We ran r2SCAN meta-GGA on S as a dilute alloying solute in Nb4AlC3 [P6_3/mmc, hexagonal] and found that its ΔH_sol(S on C site) is 0.22 eV, its ΔH_sol(S on C site) at saturation is 2.17 eV and its ΔV per S-for-C substitution is 10.9 Å^3.

When the Y3Rh2Cd3 (10-10) surface [P-62m, hexagonal] is calculated with the study of adsorption in HSE06 (starting from r2SCAN's structures), the HSE06 adsorption energy of CO is -1.538 eV.

When BaUSi2O8 [Cmcm, orthorhombic] is calculated with r2SCAN+rVV10, the magnetic moment per atom is 0.00 μB per atom.

We ran DFT (PBEsol) on a neutral Pt vacancy in NiAs-type PtSn [P63/mmc] and found that its change in net spin moment caused by a single vacancy is 0.00 μ_B.

When BaSb2O4 [C2/m, monoclinic] is calculated with DD-r2SCANH with spin-orbit coupling, the calculated band gap is 5.17 eV.

We ran HSE06 hybrid DFT on a neutral S-site vacancy (V_S) in wurtz-stannite Ag2CdGeS4 and found that its change in net spin moment caused by a single vacancy is 0.00 μ_B.

We ran r2SCAN meta-GGA on CrAg20Au15 [Pmm2, orthorhombic] and found that its bulk modulus B0 is 122 GPa.

We ran optB86b-vdW on Ta2Se [P-3m1, trigonal] and found that its ρ is 12.33 g/cm³, its ΔE vs. competing phases is 291 meV/atom and its D(EF) is 0.49 per eV per atom.

When the ordered Hf0.125Ti0.875O2 (01-2) surface [P1, triclinic] is calculated with r2SCAN meta-GGA, the γ_surf is 1.10 J m-2.

We ran r2SCAN meta-GGA on HfZr4N4 [I4/m, tetragonal] and found that its mean atomic volume is 13.3 Å3/atom.

We ran r2SCAN+rVV10 on Sr2Au2Bi [P4/mbm] and found that its shear modulus μ is 15 GPa and its modulus of elasticity is 41 GPa.

When the (100) surface of Sr23Hf4RuO32 [Cmmm] is calculated with r2SCAN meta-GGA, the γ_surf is 1.55 J m-2.

When Bi2(SeO3)2(SeO4) [C2/c, monoclinic] is calculated with r2SCAN meta-GGA, the magnetic moment per atom is 0.00 μB per atom.

We ran r2SCAN meta-GGA on the LaPd3Si2 (11-3) surface [C2/m, monoclinic] and found that its γ_surf is 1.23 J m-2.

When the (01-15) surface of MnNi4Zn3 [R-3m] is calculated with r2SCAN meta-GGA, the work function Φ is 4.34 eV.

We ran r2SCAN meta-GGA on TlHfF5 [P2_1/c, monoclinic] and found that its ρ is 7.68 g/cm³, its ΔE vs. competing phases is -19 meV/atom and its E_coh per atom is 5.36 eV/atom.